{"formula": "Al₂CuPtRu₂", "sg": "P4/mmm", "xc": "PET-MAD-S 1.6 (machine-learned potential)", "GH [GPa]": 77.85, "aggregate Young's modulus Y (VRH) [GPa]": 206.4, "stiffness matrix element C11 [GPa]": 243.7, "stiffness matrix element C12 [GPa]": 189.8, "stiffness matrix element C13 [GPa]": 156.7, "stiffness matrix element C33 [GPa]": 283.9}
{"formula": "GaSrNaF₆", "sg": "P312", "xc": "GGA-PBEsol", "GH [GPa]": 25.21, "aggregate Young's modulus Y (VRH) [GPa]": 65.98, "stiffness matrix element C11 [GPa]": 91.79, "stiffness matrix element C12 [GPa]": 46.25}
{"formula": "ZnMgSr₂", "sg": "Fm3̄m", "xc": "SevenNet-0 (machine-learned potential)", "GH [GPa]": 9.65, "aggregate Young's modulus Y (VRH) [GPa]": 25.02, "stiffness matrix element C11 [GPa]": 31.64, "stiffness matrix element C12 [GPa]": 14.86, "stiffness matrix element C44 [GPa]": 10.60, "νH": 0.296}
{"formula": "TiSc₄N₅", "sg": "I4/mmm", "xc": "PET-OMAD-S (machine-learned potential)", "GH [GPa]": 174.0, "aggregate Young's modulus Y (VRH) [GPa]": 410.2, "stiffness matrix element C11 [GPa]": 442.3, "stiffness matrix element C12 [GPa]": 106.5, "stiffness matrix element C13 [GPa]": 92.06, "stiffness matrix element C33 [GPa]": 450.5}